1. Hf2CSe [R3m, #160], point defect Zr(Hf) (site 1 of 2), 1/14 substitution: r2SCAN unit cell dimension a 3.419 Å, cell length c 18.81 Å, average bond length at the dopant site (3 nearest neighbors) 2.385 Å, relative variation of the volume per atom 0.305 %
2. ordered Sn0.4Ge0.6S0.2Te0.8 [Cm, #8]: r2SCAN unit cell dimension a 7.719 Å, cell parameter along the b axis 20.84 Å, cell length c 4.561 Å, crystal density 5.540 g/cm³, avg. NN distance rNN 2.698 Å, β (conventional cell) 125.4 degrees